Calculated properties

DFT (LDA) run on BaAuZnIn (space group R3m, rhombohedral), (11-20) surface plane, 9.1 Å thick film finished: N(E) within ~0.2 eV of EF = 0.535 states/eV per atom